First-principles data

## Ta(NtBu)(NEt2)3 adsorbed on 4H-SiC(0001), with one OH on each top Si atom, coverage 0.56 per nm², intact
ωB97M-V//r2SCAN+rVV10 results
remark: not checked against measurements; an idealized termination
adsorption energy (negative if bound): -1.11 eV

## trisilylamine adsorbed on hydroxylated monoclinic HfO2(-111), with 2.3 terminal OH and 2.3 bridging OH per nm², coverage 0.76 per nm², intact
rev-vdW-DF2//r2SCAN+rVV10 results
remark: not checked against measurements
adsorption energy (negative if bound): -0.93 eV

## Al(CH3)Br2 adsorbed on Al-terminated Al3Ti(110)
RPBE//rev-vdW-DF2 results
remark: the same calculation in rev-vdW-DF2 missed its lab check
adsorption energy (negative if bound): -0.99 eV
formation energy (against Al(s), HBr(g), CH4(g) and H2(g)): -2.42 eV

## GaMe3 adsorbed on bare α-MoO3(010), coverage 0.77 per nm², intact
HSE06-D3//r2SCAN+rVV10 results
remark: not checked against measurements; the gap nearly closes, so it's sensitive to the cell and method; at best metastable, as a reacted form is lower in r2SCAN+rVV10
adsorption energy (negative if bound): -0.45 eV

## acetylacetone (enol) adsorbed on α-cristobalite SiO2(101) with 2.4 OSiMe3 and 2.4 OH per nm², coverage 0.61 per nm², intact
rev-vdW-DF2//r2SCAN+rVV10 results
remark: not checked against measurements; distant slab atoms move, so it may depend on the cell's size; one of several forms of this termination; at best metastable, as a reacted form is lower in r2SCAN+rVV10
adsorption energy (negative if bound): -0.67 eV

## CH3 adsorbed on hydroxylated anatase TiO2(001), with 4.7 terminal OH per nm², coverage 0.78 per nm², intact
HSE06-D3//r2SCAN+rVV10 results
remark: not checked against measurements; the program warned about an electronic state; a self-trapped state could be lower; the gap nearly closes, so it's sensitive to the cell and method; the real surface's reconstruction is left out
adsorption energy (negative if bound): -1.20 eV

## Rh(Me-amd)(CO)2 adsorbed on Rh(111), Me-amd: N,N'-dimethylacetamidinate
optB88-vdW//rev-vdW-DF2 results
remark: the same calculation in rev-vdW-DF2 missed its lab check
adsorption energy (negative if bound): -3.51 eV
formation energy (against Rh(s), CH4(g), NH3(g), H2O(g) and H2(g)): 5.34 eV

## Cl2 adsorbed on the hydrogen-terminated Si0.5Ge0.5(100) surface with a (2×1) dimer reconstruction and a single H on each dimer atom, coverage 0.82 per nm², intact
ωB97M-V//r2SCAN+rVV10 results
remark: not checked against measurements; one random arrangement of the alloy; at best metastable, as a reacted form is lower in r2SCAN+rVV10
adsorption energy (negative if bound): -0.12 eV